Simulation summary

* TaBaS<sub>3</sub> (P6<sub>3</sub>/mmc, hexagonal): PBE (remark: doubtful: it includes the strain energy of another functional's geometry) enthalpy of formation -1.56 eV per atom